Computed values

Compound; Case; Theory; Remark; Shortest interfacial N-In bond, adsorbate N to substrate In [Å]; Shortest interfacial Ga-F bond, adsorbate Ga to substrate F [Å]; Largest-magnitude change in Ga-N bond length on adsorption (signed) [Å]; Largest-magnitude change in C-N bond length on adsorption (signed) [Å]; Largest-magnitude change in C-H bond length on adsorption (signed) [Å]
Ga(NMe2)3 adsorbed on fluorinated bixbyite In2O3(111), with 10.1 F per nm²; coverage 0.56 per nm², intact; r2SCAN+rVV10; "the gap nearly closes, so it's sensitive to the cell and method; one of several forms of this termination; a bond of the surface opens"; 2.24; 1.88; 0.136; 0.049; -0.014